First-principles data

Crystal & Symmetry & System & Functional & Remark & Highest-frequency Γ mode without LO–TO splitting [cm^-1] \\
\hline
1T-Se₂Sn & P3̄m1 & - & DFT (LDA) & without LO-TO splitting & 245 \\
WRu & P-6m2 & - & MACE-MPA-0 (machine-learned potential) & without LO-TO splitting & 103 \\
AlFeLa₂O₆ & P4/mmm & - & CHGNet 0.3.0 (machine-learned potential) & without LO-TO splitting & 679 \\
NbSe₂ & - & two-dimensional crystal, isotropic in-plane strain of +1.2% & DFT (r2SCAN) & without LO-TO splitting & 285 \\